FeCoIrAl [#216] by r²SCAN -> number of 3d electrons per iron atom in filled states 6.5, centroid of the occupied Fe 3d PDOS (EF = 0) -3.83 eV, number of 3d electrons per cobalt atom in filled states 7.9, centroid of the occupied Co 3d PDOS (EF = 0) -2.36 eV, number of 5d electrons per iridium atom in filled states 8.2, centroid of the occupied Ir 5d PDOS (EF = 0) -3.60 eV
Fe3PdSb8 [#10] by r²SCAN -> cell volume per atom 21.4 Å^3/atom
RbFe2SnBr8 [P1] by r²SCAN+U+rVV10 -> in-plane me* 15 mₑ, electron density-of-states effective mass 13 mₑ, NC (300 K) 1.1e+21 per cm³, energy separation to the next conduction band of the same spin 0.01 eV, hole mass 6.4 mₑ, in-plane hole effective mass 4.4 mₑ
Y8AsP3S4 [#166] by r²SCAN -> bare Drude plasma energy 4.79 eV, lowest bare plasma energy over all polarisations 4.60 eV, position of the lowest plasmon resonance 1.83 eV, spectral width of the transmission window above the plasmon 0.37 eV, solar absorptance of an opaque sample 48 %, visible light transmission (VLT) through a 10 nm film 82 %
cubic spinel CaFe2O4 by r²SCAN+U -> average volume of calcium atoms by Bader partitioning 13.0 Å3, average volume of iron atoms by Bader partitioning 8.0 Å3, average volume of oxygen atoms by Bader partitioning 14.1 Å3
Tl2PaI2Cl4 [C2/m] by r²SCAN+rVV10 -> nearest-neighbour Pa–Cl distance 2.63 Å, nearest-neighbour Pa–I distance 3.05 Å, nearest-neighbour Tl–Cl distance 3.25 Å
Gd5As2O10F [P1] by r²SCAN -> electron effective mass 4.70 mₑ
RbAg2MnBr6 [#1] by r²SCAN+U+rVV10 -> site-projected magnetic moment of Mn 4.47 μB
Cs3Ag2CaBr9 [P-3m1] by r²SCAN+rVV10 -> R at λ = 450 nm 4 %, R at λ = 550 nm 5 %, R at λ = 633 nm 23 %, R at λ = 650 nm 22 %
YAuIn2 [Cmcm] by r²SCAN -> lightness in the CIE L*a*b* color space 81, CIELAB a* 1, CIE 1976 b* coordinate 1, CIELAB chroma 1
Ta2NbRu [#123] by r²SCAN -> number of 5d electrons per tantalum atom in filled states 3.8, centroid of the occupied Ta 5d PDOS (EF = 0) -2.54 eV, number of 4d electrons per niobium atom in filled states 4.3, centroid of the occupied Nb 4d PDOS (EF = 0) -2.07 eV, number of 4d electrons per ruthenium atom in filled states 7.3, centroid of the occupied Ru 4d PDOS (EF = 0) -3.21 eV
Ca2Au3Si [#8] by r²SCAN -> mean imaginary part of the interband dielectric function from 800 to 2500 nm 29